[r²SCAN] orthorhombic NiPdSi₂ (nickel palladium silicide) (Pmc2₁, #26), (120) facet (remark: on the PdSi side of (120), with the saddle 0.26 eV below the gas): r2SCAN H₂S(g) dissociative chemisorption barrier = 0.00 eV
[r²SCAN] MnPd4 (I4/m), (121) surface (remark: on (121)): r2SCAN H₂S(g) dissociative chemisorption barrier = 0.00 eV
[r²SCAN] tetragonal intermetallic PrPdHg₅(112) slab (P4/mmm, #123) (remark: on (112), with the saddle 0.16 eV below the gas): r2SCAN H₂S(g) dissociative chemisorption barrier = 0.00 eV
[r²SCAN] monoclinic HfNi₃Si₂ (hafnium nickel silicide) (C2/m, #12), (11-3) facet (remark: on (11−3), with the saddle 0.87 eV below the gas): r2SCAN H₂S(g) dissociative chemisorption barrier = 0.00 eV
[the study of a molecule's splitting in DFT (r2SCAN, on a path from the gas that only a learned potential relaxed)] hexagonal WNiP₂ (tungsten nickel phosphide) (P6₃/mmc, #194), (10-14) facet (remark: on (10−14)): r2SCAN H₂S(g) dissociative chemisorption barrier = 0.00 eV
[r²SCAN] tetragonal intermetallic Pd₈Bi(301) slab (I4/mmm, #139) (remark: on (301), with the saddle 0.71 eV below the gas): r2SCAN H₂S(g) dissociative chemisorption barrier = 0.00 eV
[r²SCAN] orthorhombic Ni₂TiSi (nickel titanium silicide) (Pnma, #62), (101) facet (remark: on (101), with the saddle 0.86 eV below the gas): r2SCAN H₂S(g) dissociative chemisorption barrier = 0.00 eV
[r²SCAN] tetragonal La₈Pt₁₇Sb₁₄ (lanthanum platinum antimonide) (I4cm, #108), (101) facet (remark: on the PtSb side of (101), with the saddle 0.84 eV below the gas): r2SCAN H₂S(g) dissociative chemisorption barrier = 0.00 eV
[r²SCAN] tetragonal intermetallic Mn₁₁Pd₂₁(111) slab (P4/mmm, #123) (remark: on the MnPd3 side of (111), with the saddle 0.50 eV below the gas): r2SCAN H₂S(g) dissociative chemisorption barrier = 0.00 eV
[r²SCAN] orthorhombic intermetallic CaPdIn(101) slab (Pnma, #62) (remark: on (101), with the saddle 0.54 eV below the gas): r2SCAN H₂S(g) dissociative chemisorption barrier = 0.00 eV
[r²SCAN] tetragonal intermetallic PrPdIn₅(112) slab (P4/mmm, #123) (remark: on (112), with the saddle 0.16 eV below the gas): r2SCAN H₂S(g) dissociative chemisorption barrier = 0.00 eV